formula  symmetry  theory  remark  result
Li3NbO4  P3121  r2SCAN  the crystal is unstable  upper limit of the electrochemical stability window vs. Li 3.44 V; reduction potential vs. Li 1.29 V; voltage window width ΔV (vs. Li) 2.15 V
VLiO2F2  No. 4  r2SCAN+U  the crystal is unstable  upper limit of the electrochemical stability window vs. Li 4.15 V; reduction potential vs. Li 4.44 V